Calculated properties

ZrCu (space group Cm), +2% equibiaxial strain in (100), other strain components zero by PBE → density of states within about 0.2 eV of the Fermi energy 1.085 states/eV per atom